Calculated properties

Within DD-PBE0 on HSE06 geometries, the point defect Ag(C) in cubic diamond (carbon) (charge +2, spin 1/2, about C3v symmetry, nucleus: C with 4 C at 1.52 to 1.54 Å, 3.64 Å from the atom with the most spin, mean of 3 alike) is found to have an isotropic ¹³C hyperfine coupling constant of 8.63 MHz, a b(¹³C) (where A∥ = a + 2b) of 1.73 MHz and a net unpaired spin inside the atomic Voronoi polyhedron of 0.011 electrons.
The Sc(Si)–Be(Si) complex in 4H-silicon carbide (space group P63mc, hexagonal) (4H polytype, charge 0, spin 1/2, on the quasi-cubic site of Si and the quasi-cubic site of Si, about C1 symmetry, nucleus: C with 1 C at 1.50 Å, 1 Be at 1.89 Å, 2 Si at 1.95 Å and 1 Sc at 2.40 Å, 1.5 Å from the atom with the most spin) was studied in r²SCAN on HSE06 geometries (remark: in a test radical the isotropic part was over 25% off the all-electron value), where its isotropic ¹³C hyperfine coupling constant equals 36.9 MHz and its b(¹³C) (where A∥ = a + 2b) equals 22.6 MHz.